Simulation summary

We ran DFT (r2SCAN) on neutral V_{Ag} in Ag2CdGeTe4 [I-4] (at the Ag-rich extreme) and found that its formation energy is 0.42 eV. When neutral V_{O} in PbZnB2O5 [C2] (at the O-rich extreme) is calculated with r2SCAN+rVV10, the formation energy is 5.09 eV. We ran DFT (r2SCAN) on neutral V_{Ag} in Ag3Sn2Ge3P6 [I-43m] (at the Ag-rich extreme) and found that its formation energy is 0.51 eV. We ran r2SCAN+D4 on neutral V_{Se} in BiSe2 [C2/m] (at the Se-rich extreme) and found that its formation energy is 0.67 eV. When neutral V_{Zn} in Cu2ZnSiTe3S [Cm] (at the Zn-rich extreme) is calculated with DFT (r2SCAN), the formation energy is 1.02 eV. We ran DFT (r2SCAN) on neutral V_{N} in ZrTi2N3 [Immm] (at the N-rich extreme) and found that its formation energy is 3.00 eV. When neutral V_{N} in Hf6CN5 [C2/m] (at the N-rich extreme) is calculated with DFT (r2SCAN), the formation energy is 3.48 eV. We ran r2SCAN+rVV10 on neutral V_{Sc} in ScIn3S6 [R3] (at the Sc-rich extreme) and found that its formation energy is 8.03 eV.